We ran r2SCAN with a full core hole on an O atom (neighbours Zn at 1.84 Å (which has 4 O), Zn at 1.96 Å (4 O), Zn at 2.00 Å (5 O), In at 2.54 Å (5 O)) in amorphous In-Zn oxide (In:Zn = 1:5) (defect-free, quenched sample 2, 1 eV broadening, energy scale calibrated to ZnO's measured peak) (remark: not checked against measurements; a learned potential made the glass) and found that its maximum cross-section σ_max of the 1st of 4 O K-edge absorption peaks is 0.74 Mb, its X-ray absorption cross-section σ at the 2nd of 4 O K-edge peaks is 1.00 Mb, its absolute height of the 3rd of 4 oxygen K-edge absorption peaks is 0.50 Mb and its peak absorption cross section σ_peak at the oxygen K edge (4th peak out of 4) is 0.39 Mb.